Computed values

r2SCAN gives hexagonal C2GePTi4 in P-6m2 (lattice parameters set to Hf4GeC2P values) a mean NN distance of 2.388 Å and an average Ti-site bond length (3 nearest neighbors) of 2.261 Å.

LDA predicts that Ge2N2O in Cmc21 has a calculated smallest direct gap of 3.027 eV.

PET-OMAD-S+D3(BJ) (machine-learned potential) predicts that tetragonal CaMgTe2 in P4/mmm has a bulk elastic modulus of 44 GPa.

r2SCAN+rVV10 predicts that monoclinic ordered Zr0.5Ti0.5Se1.75S0.25 in Cm has a heat of formation of -1.5 eV/atom.

LDA gives trigonal Br6CdRbSc in P312 (remark: doubtful: it includes the strain energy of another functional's geometry) a heat of formation of -1.7 eV/atom.

rVV10 predicts that rhombohedral ordered Sr0.5Ca1.5P in R-3m has a transverse elastic wave velocity in the polycrystal of 2.244 km/s and a Debye characteristic temperature from elastic data of 225.3 K.

HSE06+D3(BJ) predicts that PdO2 in P63mc (+0.5% biaxial strain in the (0001) plane) has a calculated band gap of 2.5 eV.

r2SCAN predicts that Ga2BP3 in P3m1 (-2.25% biaxial strain in the (0001) plane) (remark: without LO-TO splitting) has a highest phonon wavenumber at q = 0 (without LO–TO splitting) of 729 cm-1.